SevenNet-l3i5 (machine-learned potential) gives monoclinic AgCu<sub>3</sub>Ni<sub>2</sub>Sn<sub>2</sub> (Pm, No. 6) a volume of 14.7 Å³/atom.